Computed values

Sn5Ge3Si4 in P1, v_Si (q = 0) center (next to 2 Si and 2 Sn), cell size N_atoms = 24
functional: HSE06
calculated E_gap (HOMO-LUMO): 0.000 eV

InLaSr in P63/mmc
functional: N12
calculated E_gap (HOMO-LUMO): 0.000 eV

Al6NP4As in Pm, Sb_P center (site 4 of 4), 1-in-8 replacement
functional: SG4
remark: doubtful: the k-points may have missed a band edge, or a crossing of bands
calculated E_gap (HOMO-LUMO): 0.142 eV

Ga2InP2Sb in Imm2, Ge_P center (next to 4 Ga), 1-in-10 replacement
functional: LDA
calculated E_gap (HOMO-LUMO): 0.000 eV

Rb2N3I in P4/mbm, Ge substituting for N (5-fold site), 1 in 12
functional: PBEsol
calculated E_gap (HOMO-LUMO): 0.086 eV

Hg5MgSeTe5 in P1
functional: r²SCAN+D3(BJ)-ATM
calculated E_gap (HOMO-LUMO): 0.000 eV

MoWS2Se2 in P-6m2, O_i (q = 0) center, cell size N_atoms = 36
functional: r²SCAN+D3(BJ)
remark: doubtful: the cells may differ in a second way, such as a distortion that only some of them made, so their differences needn't come from the stated change
calculated E_gap (HOMO-LUMO): 0.104 eV

CuHg2InS4 in Pmn21, Ge substituting for In, 1 in 4
functional: r²SCAN+SOC
calculated E_gap (HOMO-LUMO): 0.000 eV